DFT results

trigonal hafnium ditelluride (HfTe2) (P-3m1) / PBE+D3(BJ) / lattice constant a: 3.887 Å / lattice constant c: 6.568 Å / density: 8.378 g/cm³ / mean distance to the nearest neighbour: 2.872 Å / mean spacing of the layers: 6.568 Å; vs experiment: a = 3.95, c = 6.66 Å (hexagonal)